With r²SCAN, we obtain for an In atom (neighbours O at 2.16, 2.19, 2.20, 2.21 and 2.25 Å; H at 1.81 Å; nearest metal In at 3.24 Å; 1.81 Å from the defect) at interstitial H (charge -1; as H on metal; nearest metals In at 1.8 Å, In at 2.1 Å, In at 3.1 Å, In at 3.5 Å and In at 3.7 Å) in indium gallium oxide (amorphous, 3 In per 1 Ga) (remark: not checked against measurements; a learned potential made the glass; usually not the lowest form at this charge; without the cell's charged background, about 0.2 eV higher per unit of positive charge; with the core hole its sign may differ) an initial-state ΔBE(In 1s) vs. the In mean in the defect-free film of -0.42 eV and a defect-induced initial-state shift in the In 1s binding energy of the same atom of -0.22 eV.